DFT results

| Crystal | Space group | System | Theory | Remark | Result |
|---|---|---|---|---|---|
| InCu₂Mg | P6₃/mmc, No. 194 | - | HSE | - | computed band gap 0.00 eV |
| Pt5NiP | P4/mmm | - | vdW-DF3-opt1 | not the ground state; doubtful | density of states within about 0.4 eV of the Fermi level 1.162 states/eV per atom |
| Sc₂O₂ClBr | Pmm2, No. 25 | - | N12 | doubtful | mean electron effective mass 1.80 m_e |
| Ni₆CrSb | P4/mmm, No. 123 | Fe_Ni defect (next to 2 Cr, 8 Ni and 2 Sb), 1 in 24 | PBEsol+DMFT | - | largest lasting moment of a d shell in the paramagnet 3.130 μB; largest instantaneous moment of a d shell 3.484 μB |
| FeCd₄OSe₄ | I4̄, No. 82 | neutral v_Cd defect, 30-atom cell | r2SCAN+rVV10 | - | density of states within about 0.4 eV of the Fermi level 0.211 states/eV per atom; spin polarisation near the Fermi level -98.10 %; net spin moment of the cell 14.01 μB; largest spin moment on one atom 3.712 μB |
| GaPdCoTi | I4̄m2, No. 119 | Zn_Ga defect, 1 in 8 | GGA-PBEsol | - | substitution energy 0.39 eV |
| ordered Zr₀.₂₅Ti₀.₇₅Zn₂ | P3m1, No. 156 | Cd_Zn defect (site 1 of 4), 1 in 24 | PBEsol+DMFT | - | largest lasting moment of a d shell in the paramagnet 0.988 μB; largest instantaneous moment of a d shell 1.929 μB |
| NaAcTe2 | - | (11-20) film, about 9 Å thick ({110} on the underlying cubic axes), with Sb for the outermost Ac | r²SCAN | - | electron affinity 3.91 eV |
| Y4PdCu2Zn | - | (11-20) film, about 7 Å thick ({110} on the underlying cubic axes), with Au for the outermost Cu | MS-PBEl | - | work function 3.27 eV |
| BiAlSr₂O₆ | I4/m, No. 87 | - | GGA-PBEsol | - | formation energy -2.34 eV/atom |
| BiCuBaSe₃ | P2₁/m, No. 11 | (010) face, 6.2 Å film | r2SCAN+SOC | - | electron affinity 3.72 eV |
| SnLaO | P4/nmm, No. 129 | (100) face, 8.1 Å film | HSE | - | density of states within about 0.2 eV of the Fermi level 0.189 states/eV per atom |
| GaCoSc₂ | Fm3̄m, No. 225 | (110) face, 9.0 Å film | LDA | not the ground state | work function 3.73 eV |
| MoTiC | R3m, No. 160 | Nb_Mo defect (site 2 of 2), 1 in 8 | MACE-MPA-0 (machine-learned potential) | - | substitution energy -0.34 eV |
| InTl₄I₅ | Immm, No. 71 | - | PET-OMAD-S (machine-learned potential) | - | shear modulus (Hill average) 5.69 GPa; Young's modulus (Hill average) 15.28 GPa; Poisson's ratio (Hill average) 0.342; longitudinal speed of sound in a polycrystal 1.917 km/s; transverse speed of sound in a polycrystal 0.939 km/s; elastic Debye temperature 91.57 K |
| GaRh₅Y₆ | Immm, No. 71 | - | r2SCAN+rVV10 | - | volume 20.2 Å³/atom |